Computed values

tetragonal Rb in #139
functional: LDA (VWN)
density of states within about 0.2 eV of the Fermi energy: 0.904 states/eV per atom
mean Fermi speed: 7.213 10⁵ m/s

rhombohedral Zr2AuIn3 in #166
functional: GW (G₀W₀@PBE)
density of states within about 0.2 eV of the Fermi energy: 0.560 states/eV per atom

cubic Cr3Ge in #225, (111) in-plane biaxial strain of -1%
functional: DFT (PBEsol)
density of states within about 0.2 eV of the Fermi energy: 0.881 states/eV per atom
mean Fermi speed: 2.354 10⁵ m/s
spin polarisation of the electronic states near the Fermi level: -24.41 %
maximum site-projected spin moment: 1.213 μB
MAE (positive for easy axis): 0.000 meV atom⁻¹
MCA energy density (+ easy axis, − easy plane): -0.003 MJ/m³

CsCl-type RuSi in #221
functional: r2SCAN meta-GGA
density of states within about 0.2 eV of the Fermi energy: 0.111 states/eV per atom
structural energy difference relative to the P4/nmm form: -162.9 meV atom⁻¹

monoclinic W2S3 in #11, ε_biax = +1% in the (001) plane, all other strains zero
functional: r2SCAN meta-GGA
density of states within about 0.2 eV of the Fermi energy: 0.289 states/eV per atom
ΔE vs. the undeformed cell: 2.638 meV atom⁻¹
average of the two in-plane principal stresses (tension taken as positive): 2.685 GPa

rhombohedral AuVS2 in #166, under 10 GPa
functional: WC
density of states within about 0.2 eV of the Fermi energy: 0.376 states/eV per atom
mean Fermi speed: 4.065 10⁵ m/s

rhombohedral Pt5Pd3 in #166
functional: BEEF-vdW
density of states within about 0.2 eV of the Fermi energy: 2.108 states/eV per atom

orthorhombic CuCo5 in #65
functional: r2SCAN meta-GGA
density of states within about 0.2 eV of the Fermi energy: 0.670 states/eV per atom
spin polarisation of the electronic states near the Fermi level: -61.10 %
maximum site-projected spin moment: 1.991 μB

orthorhombic TaNb2P3 in #71, under 3 GPa
functional: DFT (PBEsol)
density of states within about 0.2 eV of the Fermi energy: 0.630 states/eV per atom

CdSnSSe in Pmm2
functional: DFT-LDA
density of states within about 0.2 eV of the Fermi energy: 0.249 states/eV per atom

hexagonal Nb6CuAsP in #174, ε_biax = +2.4% in the (0001) plane, all other strains zero
functional: r2SCAN+SOC
density of states within about 0.2 eV of the Fermi energy: 0.849 states/eV per atom
ΔE vs. the undeformed cell: 21.71 meV atom⁻¹
average of the two in-plane principal stresses (tension taken as positive): 8.358 GPa

HfWSe4 in P2/m
functional: revTPSS
density of states within about 0.2 eV of the Fermi energy: 0.526 states/eV per atom

tetragonal MgGeBi2 in #123, using the MgSnBi2 cell parameters
functional: MS-B86bl
remark: doubtful
density of states within about 0.2 eV of the Fermi energy: 0.513 states/eV per atom
mean Fermi speed: 8.947 10⁵ m/s

V2CrFe in Fm-3m, +3% shear strain between [110] and [001]
functional: WC
density of states within about 0.2 eV of the Fermi energy: 0.490 states/eV per atom
mean Fermi speed: 2.762 10⁵ m/s

cubic HfFe4Zr in #216, -2% uniaxial deformation along [001]
functional: DFT (PBEsol)
density of states within about 0.2 eV of the Fermi energy: 0.887 states/eV per atom
spin polarisation of the electronic states near the Fermi level: -16.46 %
maximum site-projected spin moment: 1.674 μB
MAE (positive for easy axis): -0.022 meV atom⁻¹
MCA energy density (+ easy axis, − easy plane): -0.265 MJ/m³
atomic orbital magnetic moment (most magnetic element): 0.050 μB

tetragonal LaZr2Ir2 in #139
functional: LDA (VWN)
density of states within about 0.2 eV of the Fermi energy: 0.771 states/eV per atom